Computed values

barium technetium oxide (BaTcO$_3$) (Pm$\bar{3}$m)
functional: DFT (PBEsol)
largest atomic moment: 1.11 μB
magnetisation: 0.00 T
lead of parallel spins over the best other order: -138 meV per magnetic atom

CaAgCoF6 (C2/c)
functional: r²SCAN+U
energy of formation: -2.6 eV per atom

Cs$_{40}$Na$_{10}$CrAg$_9$Bi$_{20}$ (P$\bar{1}$)
functional: DFT (r2SCAN)
remark: the magnetic order is undecided
largest atomic moment: 4.18 μB

cobalt nickel aluminum silicide (Co$_3$NiAlSi$_3$) (P1), ($\bar{1}$21) surface, spin-unpolarized
functional: DFT (r2SCAN)
surface energy: 2.3 J/m²

CaSiO$_3$ (R$\bar{3}$)
functional: hybrid DFT (HSE06)
computed least direct gap: 6.33 eV

yttrium silver copper oxide (Y$_2$AgCuO$_4$) (P$\bar{6}$m2)
functional: r²SCAN+rVV10
density: 5.45 g/cm³
energy above competing phases: 94 meV/atom
cohesive energy: 5.98 eV/atom

ordered Hg$_{0.5}$Zn$_{0.5}$As$_2$ (C2)
functional: r²SCAN+rVV10
volume: 23 Å³ per atom

iron vanadium oxide (Fe$_{10}$V$_9$O$_{30}$) (P1)
functional: r²SCAN+U
largest atomic moment: 3.88 μB
magnetisation: 0.81 T
lead of parallel spins over the best other order: -136 meV per magnetic atom